Calculated properties

The band of the N-H stretch of hydrogen-bonded NH bonded to two Si (2 modes per cell) at the reacting site before the step O-H* + HfCl4 → O-HfCl3* + HCl on OH/NH-terminated β-Si3N4(0001) (6.0 OH nm⁻², 6.0 NH nm⁻²) (1.5 nm² supercell) was studied in rev-vdW-DF2, where its bond length averaged over the stretching bonds equals 1.032 Å.